At the r2SCAN meta-GGA level, Hf2WRu5B2 [P4/mbm] shows a calculated E_g^SOC of 0.00 eV.
According to r2SCAN meta-GGA, Ir4Pt [I4/m] has a calculated E_g^SOC of 0.00 eV.
At the r2SCAN meta-GGA level, Yb6Mn23 [Fm-3m] shows a calculated E_g^SOC of 0.00 eV.
At the HSE06 hybrid DFT level, Na4BiSc3S8 [R-3m] shows a calculated E_g^SOC of 2.57 eV.
According to r2SCAN meta-GGA, PdPtZn [Cm] has a calculated E_g^SOC of 0.00 eV.
At the r2SCAN meta-GGA level, Y3Al4Sn2 [C2/m] shows a calculated E_g^SOC of 0.00 eV.
At the HSE06 hybrid DFT level, IrAsTe4 [P2/m] shows a calculated E_g^SOC of 0.00 eV.
At the HSE06 hybrid DFT level, Ag4SnP10 [R3m] shows a calculated E_g^SOC of 0.00 eV.